{"formula": "adlayer of Cp on Si-terminated C49-TiSi2(021) (axes a < c < b)", "case": "1.9 nm² of surface per periodic cell", "xc": "rev-vdW-DF2", "surface work function at 2.1 adsorbates/nm² [eV]": 4.08, "mean Bader charge per adsorbate at 2.1 per nm² [e]": -0.63, "surface work function at 2.6 adsorbates/nm² [eV]": 4.01, "mean Bader charge per adsorbate at 2.6 per nm² [e]": -1.13, "surface work function at 3.2 adsorbates/nm² [eV]": 4.22, "mean Bader charge per adsorbate at 3.2 per nm² [e]": -0.75}
{"formula": "adlayer of CO on Si-terminated PtSi(011) (axes b < a < c)", "case": "1.58 nm² of surface per periodic cell", "xc": "rev-vdW-DF2", "remark": "at best metastable in rev-vdW-DF2; lies above a mixture of thinner and denser layers in rev-vdW-DF2", "surface work function at 10.1 adsorbates/nm² [eV]": 5.53, "mean Bader charge per adsorbate at 10.1 per nm² [e]": -0.53}